First-principles data

formula & case & method & remark & result \\
\hline
low-density a-InGaZnO$_4$ (ρ = 4.75 g/cm³) & Ga atom (neighbours O at 1.82, 1.85 and 1.88 Å; H at 1.62 Å; nearest metal Zn at 2.96 Å; 1.62 Å from the defect) at an O vacancy holding two H (charge +2; as one H on metal and a hydroxyl; the missing O was bonded to 2 In, 1 Ga and 1 Zn; nearest metals Zn at 2.0 Å, Ga at 2.1 Å, In at 2.6 Å, In at 2.7 Å and Ga at 3.3 Å) & HSE06 ΔSCF on r2SCAN geometries & not checked against measurements; a learned potential made the glass; without the cell's charged background, about 0.2 eV higher per unit of positive charge & E$_B$(Ga 2p) − ⟨E$_B$(Ga 2p, defect-free film)⟩ 0.23 eV \\
non-crystalline Ga$_2$O$_3$ & Ga atom (with a share of the trapped electrons; neighbours O at 1.84, 1.94 and 1.95 Å; nearest metal Ga at 2.49 Å; 1.6 Å from the defect) at an O vacancy (charge 0; the missing O was bonded to 3 Ga; nearest metals Ga at 1.6 Å, Ga at 1.6 Å, Ga at 1.9 Å, Ga at 3.4 Å and Ga at 3.5 Å) & HSE06 ΔSCF on r2SCAN geometries & not checked against measurements; a learned potential made the glass & E$_B$(Ga 2p) − ⟨E$_B$(Ga 2p, defect-free film)⟩ 0.14 eV \\
amorphous In-Ga-Zn oxide (In:Ga:Zn = 1:3:2) & Ga atom (with a share of the trapped electrons; neighbours O at 1.84, 1.85 and 1.87 Å; nearest metal In at 2.70 Å; 1.59 Å from the defect) at an O vacancy (charge 0; the missing O was bonded to 2 In and 1 Ga; nearest metals Ga at 1.6 Å, In at 1.7 Å, In at 2.2 Å, Zn at 2.7 Å and Ga at 2.7 Å) & HSE06 ΔSCF on r2SCAN geometries & not checked against measurements; a learned potential made the glass & E$_B$(Ga 2p) − ⟨E$_B$(Ga 2p, defect-free film)⟩ -0.61 eV \\
HfO$_2$ on (0001) GaN & Ga atom (bonded to 1 H at 1.56 Å and 3 N at 1.97 to 1.99 Å; 0.8 Å into the GaN from the interface at the Ga face (0001) of GaN) in a stack & PBEsol ΔSCF on HSE06 geometries & atoms' shifts narrowly missed their lab check; one small model of the interface & Ga 2p core-level shift with respect to the mean binding energy in the GaN interior -0.19 eV; initial-state Ga 2p CLS (vs. GaN interior average) -0.18 eV; final-state screening component of the Ga 2p XPS shift from the mean line in the bulk-like region of the GaN -0.01 eV \\